* 4H-SiC [P63mc], Cl on C's site next to Mg on Si's site, in its lowest form at each charge: r²SCAN (remark: not checked against measurements) algebraically smallest eigenvalue of Pij, the elastic dipole tensor, in the 0 charge state (positive if the crystal expands) 19.0 eV, second-largest principal component of the elastic dipole tensor for charge state 0 (positive if the defect expands the lattice) 24.8 eV, highest principal component of the elastic dipole tensor, P_max (charge state 0, positive for expansion of the host) 28.0 eV
* β-Ga2O3 [C2/m], Ca on Ga's site next to interstitial H, in its lowest form at each charge: DD-r2SCAN (remark: the supercell may bias an open shell's anisotropy; not checked against measurements) min eig(Pij), elastic dipole tensor, q = +1, EF − E_VBM = 0 (positive for expansion) 11.6 eV, P2 (principal elastic dipole components ordered P1 ≤ P2 ≤ P3, positive = expansive), q = +1, EF = E_VBM 19.0 eV, maximum eigenvalue of the elastic dipole tensor Pij for q = +1 and EF = E_VBM (positive = expansive) 20.9 eV
* sapphire (Al2O3), Pt at the Al position (PtAl), lowest-energy configuration for each charge state: DD-r2SCAN (remark: the supercell may bias an open shell's anisotropy; not checked against measurements) min eig(Pij), elastic dipole tensor, q = -1, EF − E_VBM = 0 (positive for expansion) 14.2 eV, P2 (principal elastic dipole components ordered P1 ≤ P2 ≤ P3, positive = expansive), q = -1, EF = E_VBM 25.5 eV, maximum eigenvalue of the elastic dipole tensor Pij for q = -1 and EF = E_VBM (positive = expansive) 25.5 eV
* wurtzite GaN [P63mc], As on N's site next to P on N's site, in its lowest form at each charge: HSE (remark: not checked against measurements) min eig(Pij), elastic dipole tensor, q = +2, EF − E_VBM = 0 (positive for expansion) 20.8 eV, P2 (principal elastic dipole components ordered P1 ≤ P2 ≤ P3, positive = expansive), q = +2, EF = E_VBM 43.4 eV, maximum eigenvalue of the elastic dipole tensor Pij for q = +2 and EF = E_VBM (positive = expansive) 46.6 eV
* Si, Sn–Te complex (SnSi–TeSi), lowest-energy configuration for each charge state: DD-r2SCAN min eig(Pij), elastic dipole tensor, q = +1, EF − E_VBM = 0 (positive for expansion) 11.2 eV, P2 (principal elastic dipole components ordered P1 ≤ P2 ≤ P3, positive = expansive), q = +1, EF = E_VBM 16.3 eV, maximum eigenvalue of the elastic dipole tensor Pij for q = +1 and EF = E_VBM (positive = expansive) 16.3 eV
* monoclinic HfO2, Ta–N complex (Ta_{Hf}–N_{i}), lowest-energy configuration for each charge state: DD-r2SCAN (remark: not checked against measurements) algebraically smallest eigenvalue of Pij, the elastic dipole tensor, in the 0 charge state (positive if the crystal expands) -3.4 eV, second-largest principal component of the elastic dipole tensor for charge state 0 (positive if the defect expands the lattice) 4.0 eV, highest principal component of the elastic dipole tensor, P_max (charge state 0, positive for expansion of the host) 10.0 eV
* AlN, S–Sc complex (SN–ScAl), lowest-energy configuration for each charge state: DD-r2SCAN (remark: not checked against measurements) algebraically smallest eigenvalue of Pij, the elastic dipole tensor, in the 0 charge state (positive if the crystal expands) 23.1 eV, second-largest principal component of the elastic dipole tensor for charge state 0 (positive if the defect expands the lattice) 28.6 eV, highest principal component of the elastic dipole tensor, P_max (charge state 0, positive for expansion of the host) 31.7 eV
* rhombohedral LaAlO3 [R-3c], Hf on Al's site next to N on O's site, in its lowest form at each charge: r²SCAN (remark: rough, as the host's stress is far from linear; not checked against measurements) algebraically smallest eigenvalue of Pij, the elastic dipole tensor, in the 0 charge state (positive if the crystal expands) 19.4 eV, second-largest principal component of the elastic dipole tensor for charge state 0 (positive if the defect expands the lattice) 20.0 eV, highest principal component of the elastic dipole tensor, P_max (charge state 0, positive for expansion of the host) 27.5 eV